Simulation summary

Q: What does binary-encounter-Bethe (BEB) theory on G0W0 levels//ωB97X-D3(BJ) give for gaseous MnF4 (name: manganese tetrafluoride) (remark: not checked against measurements)?
A: The maximum total EI cross section is 7.93 Å² and the position of the maximum in the electron ionisation cross-section is 122 eV.

Q: What does binary-encounter-Bethe (BEB) theory on Hartree-Fock orbitals with an ωB97M-V threshold give for gaseous SiI(OMe)3 (name: iodotrimethoxysilane) (remark: this method missed its lab check)?
A: The maximum total EI cross section is 19.7 Å².

Q: What does PBE0-D3(BJ)/SMD//B3LYP-D4 give for F⁻-induced Si–Sn bond scission in the SiGeSn model cluster SiH2(OH)-SnH3 in water (with 3 extra explicit water molecules and 1 M etchant, via an associative route) (remark: this method missed its lab check; the change with temperature is unreliable; rough, as its top isn't a saddle)?
A: The log10 of the Eyring rate constant per bond (s⁻¹) at 80 °C and 1 M etchant is 5.4.

Q: What does r²SCAN give for an O vacancy with added 2 F near the interface of SiO2 on the polar faces of 4H-SiC (3.1 Å into the amorphous SiO2 from interface 1, the Si face, (0001), of 4H-SiC against SiO2) (remark: one site in one model; its depth differs with its charge; not checked against measurements)?
A: The binding energy (positive if bound) relative to 2 separate atoms of interstitial F 3.2 Å into the amorphous SiO2 (Fermi level at the VBM of 4H-SiC) is 9.06 eV, the binding energy (positive if bound) relative to 2 separate atoms of interstitial F 3.2 Å into the amorphous SiO2 (Fermi level at mid-gap of 4H-SiC) is 6.78 eV and the binding energy (positive if bound) relative to 2 separate atoms of interstitial F 3.2 Å into the amorphous SiO2 (Fermi level at the CBM of 4H-SiC) is 4.17 eV.

Task: estimate the HISS result for the V_O–Si_Hf complex in baddeleyite-type HfO2 (3-coordinate O site, mean O–Hf bond length 2.08 Å, spin-only moments 0 μB (charge 0) and 1 μB (charge -1)) (remark: one vibration describes it poorly; the carrier changes its orbital on the way; such barriers missed their lab check, and real ones can be far lower).
Answer: electron capture barrier from Marcus theory (initial charge state 0) 0.00 eV

Q: What does PBEsol on r2SCAN geometries give for Be diffusing interstitially in cubic Nb [Im-3m] (remark: not checked against measurements; activation energies built on it missed their lab check)?
A: The migration energy for three-dimensional diffusion is 0.25 eV.

Task: estimate the r2SCAN on HSE06 geometries result for the Si_i–Bi_Si complex in c-Si (charge 0, spin 1/2, about Cs symmetry, nucleus: Si with 4 Si at 2.35 to 2.43 Å, 3.24 Å from the atom with the most spin, mean of 2 alike).
Answer: net spin within the atom's Voronoi cell 0.028 electrons

Task: estimate the r2SCAN+rVV10 result for an O atom (in C5H7O2; bonded to C, and to 2 Rh of the surface) of the adsorbed product of the step Cu(acac)2 → Cu(acac)* + acac* on bare Rh(111) slab (surface coverage 1.01 nm⁻²) (remark: the product may have lower forms).
Answer: r(O-C) 1.38 Å, min. O-Rh bond length (to surface) 2.11 Å, O-Rh bond length to surface (max) 2.24 Å and height above the topmost non-hydrogen atom of the adsorbate-free surface 1.7 Å

Q: What does DD-PBE0 on HSE06 geometries give for the N_i–Sc_Al complex in wurtzite AlN [P6_3mc] (charge +1, spin 1, about Cs symmetry, nucleus: Al with 4 N at 1.86 to 1.90 Å, 4.34 Å from the atom with the most spin, mean of 2 alike)?
A: The quadrupole coupling constant CQ(²⁷Al) is -3.13 MHz and the net spin within the atom's Voronoi cell is 0.003 electrons.

Q: What does PBEsol on rescaled r2SCAN geometries give for cleavage fracture on (110) planes in cubic RhSi [P2_13] (B20 type, cut across a 0.44 Å interlayer gap, Si-terminated on both halves) (remark: not checked against measurements)?
A: The ideal work of separation to form two surfaces relaxed with (1×1) periodicity is 3.69 J/m^2, the unrelaxed cleavage energy (total for both faces) is 4.05 J/m^2 and the ideal cleavage strength (rigid separation, estimated at the opening where the r2SCAN stress peaks) is 31.3 GPa.

Q: What does HSE06-D3(BJ)//r2SCAN+rVV10 give for the etch step (*N)2(*NH)SiF + HCl(g) → (*N)(*NH)SiClF + *NH (HCl breaking the Si-N back bond (to *N)) on amorphous Si3N4 with 4.3 F and 4.3 NH per nm² (at the Si that starts bonded to F at 1.59, N at 1.69, N at 1.80 and N at 1.84 Å, whose 1.80 Å bond breaks, 1.16 nm² cell) (remark: not checked against measurements; one patch of a glass that a learned potential made; one site of one small amorphous model; the surface is metastable, as it has a lower form)?
A: The energy of adsorption before reaction (negative = favourable) is -0.42 eV and the reaction energy E_rxn of product formation at the best site located, referenced to infinitely separated reactants is -1.69 eV.

Task: estimate the LAK on r2SCAN geometries result for an O atom (bonded to 1 In, 2 Ga and 1 Zn; 3.19 Å from the defect) at an O vacancy with one H 3.9 Å away (charge -1; as H on metal; the missing O was bonded to 1 In, 2 Ga and 1 Zn; the metals nearest to the vacant site are Ga at 1.8 Å, In at 2.0 Å, In at 2.2 Å, Zn at 2.5 Å and In at 3.2 Å) in amorphous 1:2:1 indium-gallium-zinc oxide (remark: such values missed their lab check; a learned potential made the glass; the structure isn't a minimum in HSE06; metals trap two of the electrons, and in HSE06 such forms are almost never as stable as charge +1).
Answer: ¹⁷O quadrupolar coupling constant C_Q 1.91 MHz

Task: estimate the r²SCAN result for an O atom (bonded to 2 Ga and 2 Zn; 2.51 Å from the defect) at interstitial H (charge +1; as a hydroxyl; nearest metals Ga at 2.3 Å, Ga at 2.4 Å, Ga at 2.6 Å, Zn at 2.6 Å and Ga at 3.1 Å) in amorphous gallium-zinc oxide (5:1 Ga:Zn) (remark: not checked against measurements; a learned potential made the glass; without the cell's charged background, about 0.2 eV higher per unit of positive charge; with the core hole its sign may differ).
Answer: O 1s XPS binding energy shift (initial-state approximation) referenced to the mean of all O sites in the defect-free film 0.54 eV and initial-state ΔBE(O 1s) vs. the same atom without the defect 0.14 eV

Task: estimate the r2SCAN+rVV10 result for a top Al atom (originally bonded to 6 F) carrying 2 PMe3 on six-coordinate site of α-AlF3(01-12) (cell area 1.92 nm²) (remark: a state may be metastable).
Answer: Bader charge on Al 2.50 e, Σq_Bader over the ligands 0.29 e, Al atom outward displacement 1.37 Å, length of the shortest bond between Al and a surface atom 1.78 Å and number of bonds still linking the Al atom to the surface 3

Q: What does HSE06 on r2SCAN geometries give for a Ga atom (bonded to 4 O; 2.29 Å from the defect) at interstitial H (charge +1; as a hydroxyl; nearest metals Ga at 2.3 Å, Ga at 2.4 Å, Ga at 2.4 Å, Ga at 2.5 Å and Ga at 2.9 Å) in non-crystalline Ga2O3 (remark: such values missed their lab check; a learned potential made the glass)?
A: The ⁷¹Ga quadrupole coupling constant (C_Q) is -13.2 MHz.

Q: What does r2SCAN on HSE06 geometries give for the H_i–Ga_Sn complex in rutile SnO2 [P4_2/mnm] (charge +1, spin 1/2, about C1 symmetry, nucleus: Ga with 6 O at 1.88 to 2.25 Å, part of the defect, 2.25 Å from the atom with the most spin)?
A: The ⁶⁹Ga quadrupolar coupling constant CQ is 19.3 MHz and the net spin within the atom's Voronoi cell is -0.005 electrons.

Q: What does HISS give for the H_i–F_O complex in ordered Hf0.5Zr0.5O2 [Pc] (O site, 1 Hf + 2 Zr neighbours at a mean 2.11 Å, net moment 1 μB at charge +1 and 0 μB at charge 0, metastable form at charge +1) (remark: one charge is never the lowest (negative U); the host also self-traps holes; such barriers missed their lab check, and real ones can be far lower)?
A: The classical h⁺ capture barrier (CCD curve crossing, q_initial = 0) is 0.13 eV and the Marcus hole-capture barrier, q = 0 is 0.04 eV.

Task: estimate the GGA-PBEsol result for C diffusion in the fcc Ir matrix, away from grain boundaries (remark: the same calculation in r2SCAN missed its lab check).
Answer: energy difference between substitutional C and the most stable state of C there 0.84 eV and ΔE(C_i) relative to the most stable C state there 0.00 eV

Task: estimate the r2SCAN+rVV10//rev-vdW-DF2 result for Al(CH3)F(a) → Al(CH3)(a) + F(a) on the Pt(111) facet (remark: this method puts whole depositions too far uphill; a bond is so stretched that an adsorbate may be little more than its pieces).
Answer: ΔE_rxn (species adsorbed separately) 1.98 eV

Q: What does B3LYP-D4/C-PCM give for the first intermediate of Si-N bond cleavage by H3PO4 in the silicon nitride cluster model SiF3-NHSiH3 in water (4 further explicit waters, etchant at 1 mol/L, associative path; at this point: adduct)?
A: The length of the Si–N bond to the leaving group is 1.705 Å, the new-bond length d(Si–O) is 1.818 Å and the angle between the newly formed bond and the leaving-group bond is 88 deg.

Task: estimate the r2SCAN+rVV10 result for one Ar atom in amorphous LaAlO3 (at one cell's lowest site, centred 2.52 Å from the nearest atom of the undisturbed glass, closest contact Ar to O 2.73 Å, at rest) (remark: a learned potential made the glass).
Answer: rigid-host harmonic ω_max of the guest 210 cm^-1, 2nd highest harmonic eigenfrequency of the guest with the glass immobilised 140 cm^-1 and harmonic vibrational frequency of the guest's 3rd highest mode with the glass atoms frozen 140 cm^-1

Q: What does r2SCAN ΔSCF on r2SCAN+rVV10 geometries give for a Si atom (bonded to 2 N and 2 C) of intact adsorbed SiMe2(NMe2)2 on fluorinated w-ZnO(10-10), 11.9 F nm⁻² (surface coverage 0.75 nm⁻²) (remark: not checked against measurements; the surface is metastable, as it has a lower form; a bond of the surface opens)?
A: The ΔEb(Si 2p3/2) vs. gas-phase (CH3)2Si[N(CH3)2]2 (Si bonded to 2 N and 2 C) is 1.76 eV, the initial-state part of the Si 2p3/2 shift (relative to Si bonded to 2 N and 2 C in gaseous SiMe2(NMe2)2) is 2.62 eV and the final-state (screening) part of the Si 2p3/2 shift (relative to Si bonded to 2 N and 2 C in gaseous SiMe2(NMe2)2) is -0.86 eV.

Q: What does PBEsol + harmonic transition-state theory on rescaled r2SCAN geometries and vibrations give for Ar diffusing interstitially in hexagonal Ru [P6_3/mmc] (slowest axis ∥ [001]) (remark: not checked against measurements; the small cell strains the interstitial, raising its energy; the small cell strains the saddle, raising its energy; most of the impurity would be trapped at vacancies, so a measured diffusivity would be lower)?
A: The log10 diffusivity (m²/s, T = 100 °C) is -21.0, the log10 diffusivity (m²/s, T = 400 °C) is -14.3, the log10 diffusivity (m²/s, T = 800 °C) is -11.3, the Arrhenius activation energy Ea of diffusion at 400 °C is 1.10 eV and the log₁₀ of the diffusivity prefactor in m²/s at 400 °C is -6.1.

Q: What does RPBE give for interfacial diffusion of H at the Ru(0001)/TiN(111) coincidence interface with N-terminated TiN (16:13 supercell match, relative rotation 13.9°, with the strain (0.3% and 0.3%) applied to TiN) (remark: the same calculation in r2SCAN missed its lab check; an idealized interface)?
A: The ΔE_seg (reference: most stable solute site in bulk Ru, negative = segregation favored) is 0.02 eV.

Q: What does RPBE give for diffusion of the Si self-interstitial along the coincidence interface of C54 TiSi2(001) with N-terminated wurtzite AlN(000-1) (surface meshes matched 4:9, azimuthal rotation 0.1°, epitaxial strains in AlN of 2.5% and 1.9%, Miller indices for a < b < c) (remark: the same calculation in r2SCAN missed its lab check; an idealized interface)?
A: The migration energy barrier in the [110] direction is 1.46 eV, the in-plane hopping barrier perpendicular to [110] is 1.46 eV, the lowest-direction migration energy relative to bulk is 1.38 eV and the migration barrier in the easiest direction minus the bulk's, plus the segregation energy is -1.41 eV.

Task: estimate the HSE06 result for a F_Se center in cubic ordered ZnSe0.25S0.75 [P-43m] (alloy with an ordered atomic arrangement) (remark: this method missed its lab check).
Answer: q_max (stable charge states) 1 e and q_min (lowest stable charge state) -1 e

Q: What does RPBE//rev-vdW-DF2 give for bond cleavage in adsorbed SiF2I2 yielding SiFI2* + F* on the Mo/Si termination of tetragonal MoSi2(110) (remark: not checked against measurements)?
A: The ΔE_rxn (species adsorbed separately) is -0.38 eV.

Q: What does RPBE on r2SCAN geometries give for vacancy-assisted Si migration in cubic Al [Fm-3m] (Al-site substitutional–vacancy pair, vacancy also on the Al site) (remark: the same calculation in r2SCAN missed its lab check on differences between solutes)?
A: The Ea for diffusion, equilibrium cv is 1.03 eV and the diffusion activation energy at constant vacancy concentration is 0.49 eV.

Task: estimate the ωB97M-V/SMD//B3LYP-D4 result for H3O⁺-assisted cleavage of the Al–N bond by HF in water for the AlF2(H2O)-NHAl(OH)2(H2O) cluster model of AlN (microsolvated by 3 additional H2O, c(preassociated etchant) = 1 mol/L, entering ligand first adds to the metal center) (remark: this method missed its lab check; the metal has fewer neighbors than in many solids, so may react far more easily than its film; the metal may hold too few waters; ωB97M-V's barriers on metals are below measured ones; forms with a further bridge, which can be much lower, were left out).
Answer: gas-phase ΔEel part of the activation Gibbs energy at 25 °C 117.0 kJ mol⁻¹, implicit solvation term in ΔG‡ (25 °C) -48.6 kJ mol⁻¹, ZPE contribution to ΔG‡ at 25 °C -12.1 kJ mol⁻¹, thermal contribution to the activation enthalpy (excluding zero-point energy) at 25 °C 5.0 kJ mol⁻¹ and activation entropy term −TΔS‡ at 25 °C -12.4 kJ mol⁻¹

Q: What does r2SCAN+rVV10 give for the etch step *OH + *OH → *O + H2O(g) (H2O forming from OH and a neighbouring OH; once the site has reacted with 2 HCl) on bare bixbyite In2O3(111) (1.78 nm² cell) (remark: the initial surface may have a lower form)?
A: The zero-point correction to the activation barrier is -0.08 eV and the zero-point contribution to the reaction energy, to separated products is -0.09 eV.

Task: estimate the LAK on r2SCAN geometries result for a Zn atom (bonded to 4 O; 3.65 Å from the defect) at an O vacancy holding one H (charge -1; as H on metal; the missing O was bonded to 2 Ga and 1 Zn; nearest metals Ga at 1.5 Å, Ga at 1.5 Å, Zn at 2.0 Å, Zn at 3.8 Å and In at 3.8 Å) in non-crystalline InGaZnO4 (remark: such values missed their lab check; a learned potential made the glass; metals trap two of the electrons, and in HSE06 such forms are almost never as stable as charge +1).
Answer: QCC C_Q for Zn-67 -12.5 MHz

Task: estimate the PBEsol ΔSCF on r2SCAN+rVV10 geometries result for a surface O atom (bonded to H and Zr, and to Hf of the adsorbate; 0.5 Å above the adsorbate-free surface's top heavy atom) beside intact adsorbed HfF4 on hydroxylated monoclinic ZrO2 (-111) facet with 4.5 μ-OH groups per nm² (surface coverage 0.75 nm⁻²) (remark: its lab check passed, but had no case like this; a bond of the surface opens).
Answer: binding energy Eb of the oxygen 1s level with respect to the vacuum level of the surface without adsorbates (calibrated to one measured line) 536.81 eV and EB(O 1s) − EB(substrate O 1s) 1.98 eV